{"formula": "MoNbAl2", "sg": "P4/mmm", "xc": "PET-OMAD-S (machine-learned potential)", "remark": "doubtful: the cell is unstable against strain in DFT", "elastic constant C11 [GPa]": 157.6, "elastic constant C12 [GPa]": 205.2, "elastic constant C13 [GPa]": 117.9, "elastic constant C33 [GPa]": 225.8, "elastic constant C44 [GPa]": 93.99}
{"formula": "CaPdAlSi2", "sg": "I-4m2", "xc": "r2SCAN meta-GGA", "lattice parameter a [Å]": 4.082, "cell length c [Å]": 10.53, "mass density [g/cm3]": 4.347, "mean nearest-neighbour (NN) spacing [Å]": 2.566, "distance from calcium to the closest atom in its first coordination shell [Å]": 3.116, "maximum distance from Ca to its first-shell neighbors [Å]": 3.331}
{"formula": "Hf2S", "sg": "P63/mmc", "case": "+2.4% uniaxial strain along [11-20]", "xc": "optPBE-vdW", "remark": "without LO-TO splitting", "highest-frequency Γ mode without LO–TO splitting [1/cm]": 303}
{"formula": "AuAsO4", "sg": "C2/c", "xc": "r²SCANh", "calculated energy band gap [eV]": 3.22}
{"formula": "BaAgGa3", "sg": "I4mm", "xc": "r²SCAN+D3(BJ)", "density of states N(E) averaged over approximately EF ± 0.2 eV [states/eV per atom]": 0.390}
{"formula": "Ag2BC2", "sg": "I4/mmm", "xc": "PET-OMat-S (machine-learned potential)", "elastic constant C44 [GPa]": 7.27, "Hill-averaged Poisson ratio": 0.387}
{"formula": "zinc-blende GaP", "sg": "F-43m", "observed": "smallest direct gap = 2.74 eV (gap at the Γ point)", "xc": "optB88-vdW", "calculated minimum vertical band gap [eV]": 1.347}
{"formula": "Ti2GeAsTe2", "sg": "P-4m2", "xc": "DFT-LDA", "remark": "without LO-TO splitting", "highest-frequency Γ mode without LO–TO splitting [1/cm]": 304}
{"formula": "BaPt2Au3", "sg": "Cmmm", "xc": "DFT (PBEsol)", "density of states N(E) averaged over approximately EF ± 0.4 eV [states/eV per atom]": 0.361, "Hill-averaged shear modulus GH [GPa]": 52.43, "polycrystalline Young's modulus (Hill) [GPa]": 138.9, "ω_max(Γ) of the simulation cell [1/cm]": 189.8, "formation energy referenced to the P6/mmm phases of BaPt5 and BaAu5 [meV/atom]": -36.43, "Hill-averaged Poisson ratio": 0.324}
{"formula": "rock salt vanadium monocarbide", "xc": "HSE06 hybrid DFT", "remark": "without LO-TO splitting", "highest-frequency Γ mode without LO–TO splitting [1/cm]": 558}
{"formula": "Mo4S3SeTe4", "sg": "P3m1", "xc": "r²SCAN+rVV10", "Hill-averaged shear modulus GH [GPa]": 33.03, "polycrystalline Young's modulus (Hill) [GPa]": 79.55, "elastic constant C11 [GPa]": 154.0, "elastic constant C12 [GPa]": 5.88, "elastic constant C13 [GPa]": 19.90, "elastic constant C33 [GPa]": 49.50}
{"formula": "Au2NiGa", "sg": "P4/mmm", "case": "using the Ir2NiGa cell parameters", "xc": "DFT (PBEsol)", "lowest optical phonon frequency at Γ (imaginary shown as negative) [1/cm]": -49.54}